First-principles data

According to ωB97M-V/SMD//B3LYP-D4, the aluminum silicate model compound SiF3-OAl(OH)2(H2O) undergoing neutral Si–O hydrolysis in aqueous medium (associative reaction in pure water with 3 more waters included explicitly) (remark: this method missed its lab check; includes the metal's uptake of water; the metal may hold too few waters; forms with a further bridge, which can be much lower, were left out) has an electronic energy of the product complex relative to the isolated reactants of -72.7 kJ/mol.